Simulation summary

tetragonal BaMg4Sn2 [P4_2/mnm] | r2SCAN | ρ: 4.06 g/cm³ | ΔE vs. competing phases: 19 meV atom⁻¹ | atomisation energy per atom: 2.60 eV atom⁻¹ | DOS at E_F: 0.40 per eV per atom
Mg2CdSe3 [Cmc21] | r2SCAN+rVV10 | formation energy per atom: -1.21 eV atom⁻¹
cubic V3Fe [Pm-3n] | PBEsol | net spin moment: 0.00 μB per atom
monoclinic Cu2Ga2Te3S [C2] | AMSET without the carriers' screening of phonons (r2SCAN's bands fitted to HSE06's, with spin-orbit coupling) | polar optical phonon (POP) fraction of intrinsic hole scattering at 600 K: 92 % | p-type power factor anisotropy at 600 K (AMSET, best-axis peak over worst-axis value at the same doping): 1.2 | (S²σ)_max for hole doping along the highest-PF axis (AMSET, T = 600 K): 28.0 μW/(cm K²) | hole conductivity σ_p from AMSET (10¹⁹ holes/cm³, 600 K): 68 S/cm | hole drift mobility μ computed using AMSET at a carrier density of 10¹⁹ cm⁻³ and 600 K: 42 cm²/(V s)